Calculated properties

| Crystal | Space group | Case | Method | Remark | Result | expt. |
|---|---|---|---|---|---|---|
| AlAs | - | neutral arsenic antisite on the aluminum site, supercell size: 32 atoms | DFT-PBE | - | average nearest-neighbor outward relaxation at the defect site 0.142 angstrom; largest displacement of a host atom 0.142 angstrom | - |
| NaHg2 | - | (10-10) film, about 14 Å thick, with Ag for the outermost Hg | DFT-PBEsol | - | WF 4.00 eV | - |
| B3 ZnO | - | neutral oxygen vacancy, 32-atom cell, Zn-rich growth conditions | PET-OMat-S (machine-learned potential) | - | defect formation enthalpy ΔHf 0.82 eV | - |
| monoclinic NbLaBa2O6(010) surface | #12 | 6.1 Å thick | DFT-PBE | - | mean nearest-neighbour distance 2.146 angstrom; geometric slab thickness excluding atomic radii 4.993 angstrom; minimum interatomic distance 1.842 angstrom | - |
| triclinic Al2Ga2PAs3 | #1 | - | DFT-PBEsol | - | calculated widest band gap in the vicinity of the Fermi level 0.995 eV; calculated HOMO-LUMO gap 0.995 eV | - |
| cubic Ga4As3P | #215 | - | DFT-PBE | - | mean atomic volume 23.0 A^3/atom | - |
| orthorhombic Sn2PbBaO6 | #38 | neutral lead antisite on the tin site, 30-atom host supercell, chemical potentials taken from the elemental phases | PET-OMat-S (machine-learned potential) | - | defect formation enthalpy ΔHf 2.67 eV | - |
| ZnSnAs2 | R3m | neutral Zn vacancy, 28-atom cell, from the pure elements | optB88-vdW | doubtful: it includes the strain energy of another functional's geometry | defect formation enthalpy ΔHf 1.65 eV | - |
| trigonal Ca2NH(10-10) surface | #164 | 9.0 Å thick | DFT (LDA) | - | EA 1.50 eV | - |
| Ta2ZrHfSe8 | - | freestanding sheet | DFT-PBE | - | enthalpy of formation -1.05 eV/atom | - |
| CdSn5S6 | Pm | neutral Cd-on-Sn antisite (site 3 of 5), 24-atom cell, from the pure elements | PET-OMat-S (machine-learned potential) | doubtful: it includes the strain energy of another functional's geometry | defect formation enthalpy ΔHf 0.28 eV | - |
| rhombohedral AlInNSb | #160 | - | DFT-PBE | - | D(E) averaged from about 0.2 eV below to about 0.2 eV above EF 0.234 states/eV per atom; Hill shear modulus 22.15 GPa; VRH-averaged elastic modulus E 59.29 GPa; C11 88.03 GPa; C12 47.17 GPa; C13 39.72 GPa | - |
| Si2GeC | P-4m2 | - | PW91 | - | calculated bandgap energy 0.00 eV | - |
| InGaP2 | P3m1 | (11-20) surface, 6.0 Å film | HSE06@PBE | - | calculated bandgap energy 1.73 eV | InGaP2 (phase not stated): band gap 1.83 eV (p-type) |
| triclinic ZnMg3Si4N8 | #1 | neutral nitrogen interstitial, 32-atom host supercell, chemical potentials taken from the elemental phases | r²SCAN+D3(BJ)-ATM | doubtful: it includes the strain energy of another functional's geometry | defect formation enthalpy ΔHf 4.41 eV | - |
| trigonal In2NP(11-20) surface | #156 | 3.8 Å thick | DFT-PBEsol | - | VBM depth below vacuum 5.39 eV | - |
| rock-salt MgS | Fm-3m | (001) surface, 7.8 Å film | DFT (LDA) | doubtful: it includes the strain energy of another functional's geometry | surface energy 0.62 J/m² | - |
| Sn3Si5 | P1 | - | DFT-PBE | - | D(E) averaged from about 0.4 eV below to about 0.4 eV above EF 0.170 states/eV per atom | - |
| monoclinic AgNaGeS3 | #4 | - | AM05 | doubtful: it includes the strain energy of another functional's geometry | enthalpy of formation -0.47 eV/atom | - |
| tetragonal Pt8Si3Ge | #123 | - | PET-OMAD-S (machine-learned potential) | doubtful | alloy formation enthalpy from the I4/mmm parent compounds Pt2Si and Pt2Ge 5.108 meV per atom | - |
| CdTl2In2As4Se | R3m | - | DFT-PBE | - | density ρ 6.108 g/cm³; mean nearest-neighbour distance 2.694 angstrom; cell length a 4.429 angstrom; c 54.22 angstrom; mean nearest-neighbour (NN) distance of indium for a coordination number of 4 2.696 angstrom; mean nearest-neighbour (NN) distance of thallium for a coordination number of 4 2.729 angstrom | - |
| trigonal Ru3Ti2Sc | #164 | - | DFT-PBEsol | - | mean atomic volume 14.7 A^3/atom | - |
| trigonal Mo2S2SeTe | #156 | neutral sulfur antisite on the selenium site, (0001) biaxial strain ε = -3%, 24-atom cell, relative to the pure elements | DFT (LDA) | doubtful: it includes the strain energy of another functional's geometry | defect formation enthalpy ΔHf -0.58 eV | - |
| rhombohedral RbO3Cl | #160 | - | DFT-PBE | - | cell length a 6.065 angstrom; density ρ 2.865 g/cm³; mean nearest-neighbour distance 1.820 angstrom; mean nearest-neighbour (NN) distance of rubidium for a coordination number of 9 3.132 angstrom | a = 6.089, c = 8.174 Å, density 3.184 g/cm³ (293 K) |
| trigonal SnSSe | #156 | bismuth-on-selenium substitution, -1.2% (0001) epitaxial strain, dopant fraction 1/9 | DFT-r2SCAN | doubtful | total magnetization of the cell 0.500 μB; maximum site-projected spin moment 0.100 μB | - |
| orthorhombic SnZnCdO4 | #51 | neutral zinc vacancy, supercell size: 28 atoms | DFT-PBEsol | - | calculated widest band gap in the vicinity of the Fermi level 0.729 eV; calculated HOMO-LUMO gap 0.000 eV | - |
| orthorhombic Co2P(010) surface | - | 3.5 Å thick | MACE-MPA-0 (machine-learned potential) | - | surface energy 2.12 J/m² | - |
| orthorhombic CuCoSi2 | #26 | - | DFT-r2SCAN | - | enthalpy of formation -0.16 eV/atom | - |
| ε-InAu3(100) surface | - | 4.8 Å thick | DFT-PBE | - | D(E) averaged from about 0.2 eV below to about 0.2 eV above EF 0.377 states/eV per atom | - |
| hexagonal CaFCl | #194 | neutral calcium vacancy, 24-atom host supercell, chemical potentials taken from the elemental phases | PBE+D3 | - | defect formation enthalpy ΔHf 11.36 eV | - |
| rhombohedral GeIn2Te4 | #166 | freestanding sheet, 1-layer slab | rev-vdW-DF2 | - | enthalpy of formation -0.15 eV/atom | - |
| Au | - | (111) thin film, roughly 12 Å in thickness, outermost Au sites occupied by Ni | DFT-PBE | - | calculated bandgap energy 0.00 eV | - |